Simulation summary

r²SCAN predicts that Ba2LaNbO6 [#12] has a calculated largest spacing between adjacent energy levels near the Fermi level of 3.599 eV and a calculated energy gap between occupied and unoccupied states of 3.599 eV.
HSE06+D3(BJ) predicts that a neutral Ge-on-Sn antisite defect (site 2 of 2) in ordered Sn0.6Ge0.4Se2 [#2] (30 atoms per supercell) has a calculated largest spacing between adjacent energy levels near the Fermi level of 0.782 eV and a calculated energy gap between occupied and unoccupied states of 0.782 eV.